First-principles data

SnMoTe4 [P-6m2], neutral Sn interstitial, 24-atom cell by HISS → density of electronic states g(E) within roughly 0.4 eV on either side of the Fermi level 0.259 states/eV per atom